r2SCAN ΔSCF on r2SCAN+rVV10 geometries predicts that an N atom (in C4H13N2Si; bonded to 2 C and Si; accepting an H bond from N; one of 2 alike) of the adsorbed product of the step N-H* + SiH(NMe2)3 → N-SiH(NMe2)2* + HNMe2 on TiN(111) slab capped by a complete layer of NH in place of the next N plane (coverage 1.08 per nm²) (remark: its lab check passed, but had no case like this; an idealized termination; the product may have lower forms) has an initial-state part of the N 1s shift (relative to the substrate's own line) of 0.10 eV. r2SCAN ΔSCF on r2SCAN+rVV10 geometries predicts that an N atom (in C8H24N4Ta; bonded to 2 C and Ta; one of 3 alike) of reacted Ta(NMe2)5 (split into C8H24N4Ta (on Mo and O) and C2H6N (on Mo)) on Mo(110)-(2×1) with 0.5 ML of O in threefold hollow sites (coverage 0.89 per nm²) (remark: not checked against measurements; other products may be lower) has an initial-state part of the N 1s shift (relative to N bonded to 2 C and Ta in gaseous Ta(NMe2)5, a mean over 5 such atoms, after adding the adsorbate-free surface's work function) of 2.41 eV. r2SCAN ΔSCF gives In on Ge's site next to N on Ge's site in diamond-cubic Ge (Fd-3m) (at the measured lattice, charge 0, atom: N with 3 Ge at 2.06 Å and 1 In at 2.34 Å, part of the defect) (remark: such values missed their lab check; one k-point can split like atoms by about 0.3 eV) an initial-state part of the N 1s shift (relative to N on Ge's site at charge -1) of 1.34 eV. r2SCAN ΔSCF on r2SCAN+rVV10 geometries gives an N atom (in a molecule with no bond to the surface; bonded to 2 C and Si) of intact adsorbed SiMe3(NEt2) on 1 ML H(fcc)/Ru(0001) (coverage 0.99 per nm²) (remark: not checked against measurements; at best metastable, as a reacted form is lower) an initial-state part of the N 1s shift (relative to N bonded to 2 C and Si in gaseous SiMe3(NEt2), after adding the adsorbate-free surface's work function) of 0.78 eV. r2SCAN ΔSCF on r2SCAN+rVV10 geometries predicts that an N atom (bonded to N, and to N and Si of the surface) of intact adsorbed N2O on bare β-Si3N4(0001) (coverage 0.67 per nm²) (remark: its lab check passed, but had no case like this; the surface is metastable, as it has a lower form) has an initial-state part of the N 1s shift (relative to the substrate's own line) of 4.64 eV. PBEsol ΔSCF on HSE06 geometries gives an N atom (bonded to 3 Si at 1.77 to 1.81 Å; 4.6 Å from the defect's centre; 5.2 Å into the amorphous Si3N4 from the other interface) at an N vacancy (charge 0; spin moment 1 μB; 6.2 Å into the amorphous Si3N4 from the interface) in a stack of SiO2 over Si3N4 (remark: atoms' shifts narrowly missed their lab check; one small model of the interface) an initial-state part of the N 1s shift (relative to the same atom without the defect) of 0.42 eV and a final-state (screening) part of the N 1s shift (relative to the same atom without the defect) of -0.18 eV.